DFT results

Within r2SCAN+rVV10, the (112) surface of Hg2SiTe4 (space group I-4) is found to have a surface formation energy of 0.42 J/m2.

Within r²SCAN, Ti₃TcRu₂ (space group Cmmm) is found to have a theoretical density of 8.46 g cm⁻³, a decomposition energy (negative if stable) of -5 meV/atom, an E_coh of 6.25 eV/atom and a DOS at the Fermi level of 0.36 per eV per atom.

Within r²SCAN, Na2BiNbO6 (space group R3) is found to have a theoretical density of 5.41 g cm⁻³, a decomposition energy (negative if stable) of 45 meV/atom and an E_coh of 4.76 eV/atom.

Within r²SCAN, Zn5I2O12 (space group P312) is found to have a cell volume per atom of 10.8 Å^3/atom.